Simulation summary

CO/a-SiO2 (2.1 OSiMe3 nm⁻², 2.1 OH nm⁻²), associative (non-dissociative) adsorption at 0.69 nm⁻² by r2SCAN+rVV10 (remark: one small patch, and a learned potential made the glass; the surface is metastable, as it has a lower form; at best metastable, as a reacted form is lower in r2SCAN+rVV10) → surface distortion energy 0.02 eV, deformation energy of the adsorbate 0.00 eV, interaction energy of the deformed adsorbate and surface -0.23 eV, adsorption energy contribution from nonlocal vdW correlation -0.15 eV, adsorption-induced change in zero-point energy 0.03 eV, maximum harmonic frequency of the adsorbate 2177 cm⁻¹